DFT results

Crystal & Space group & Method & Shear modulus [GPa] & Young's modulus [GPa] & Poisson ratio & Density [g/cm³] & Hydrostatic bulk modulus [GPa] & Universal anisotropy index & experimental value \\
\hline
CaCeN$_{2}$ & R-3m, #166 & r²SCAN & 72.2 & 183 & 0.27 & 5.51 & 131 & 0.34 & - \\
GaIrO$_{6}$Sr$_{2}$ & P2$_{1}$/c, #14 & r²SCAN & 54.0 & 147 & 0.36 & 7.41 & 177 & 1.7 & - \\
AgCrSe$_{3}$Sr & P2$_{1}$/m, #11 & r²SCAN & 23.4 & 61.3 & 0.31 & 5.90 & 52.7 & 2.0 & - \\
Cs$_{2}$GaSb$_{2}$ & Pnma, #62 & r2SCAN+rVV10 & 9.5 & 23.8 & 0.26 & 4.60 & 16.4 & 0.81 & - \\
LaPt5Ge2 & Immm & r²SCAN & 50.7 & 139 & 0.37 & 14.7 & 170 & 0.55 & - \\
Ga$_{2}$Pd$_{6}$Sb & P-62m, #189 & r²SCAN & 30.5 & 85.2 & 0.40 & 10.5 & 124 & 5.8 & - \\
Al$_{4}$GaLa$_{2}$Zn$_{3}$ & P-4m2, #115 & r²SCAN & 46.1 & 115 & 0.25 & 5.42 & 77.7 & 0.38 & - \\
BaCo$_{2}$Ge$_{2}$ & I4/mmm, #139 & r²SCAN & 35.9 & 89.2 & 0.24 & 6.59 & 57.6 & 1.1 & - \\
beta-ferrous sulfate & - & r2SCAN+U & 40.0 & 102 & 0.28 & 3.53 & 73.1 & 0.28 & FeSO4 (phase not stated): density 3.65 g/cm³ \\
ScZr2 & P6/mmm & r²SCAN & 53.9 & 133 & 0.24 & 5.47 & 84.0 & 0.15 & - \\
PdSr$_{3}$Zn & P2$_{1}$/m, #11 & r²SCAN & 9.6 & 25.2 & 0.31 & 4.14 & 21.1 & 2.0 & - \\
GePS & Pnna & r2SCAN+rVV10 & 21.3 & 51.8 & 0.21 & 3.34 & 22.5 & 3.3 & - \\
GaPtSm & Pnma, #62 & r²SCAN & 30.6 & 84.3 & 0.38 & 11.4 & 114 & 0.97 & - \\
CN$_{2}$Zr$_{3}$ & P-3m1, #164 & r²SCAN & 169 & 414 & 0.22 & 7.00 & 250 & 0.08 & - \\
N$_{8}$Ru$_{3}$Sr$_{8}$ & C2/m, #12 & r²SCAN & 34.9 & 89.5 & 0.28 & 5.04 & 66.9 & 0.40 & - \\
FeGeRuTa & F-43m, #216 & r²SCAN & 69.7 & 189 & 0.36 & 12.2 & 223 & 0.78 & - \\